Simulation summary

PBE run on CGe2Se6 (space group C222), at 1.5 GPa finished: a-axis lattice constant = 6.312 Å, cell length b = 12.22 Å, lattice parameter c = 6.909 Å, calculated density = 3.933 g/cc, ⟨dNN⟩ = 2.181 Å, smallest first-neighbour distance of carbon = 2.005 Å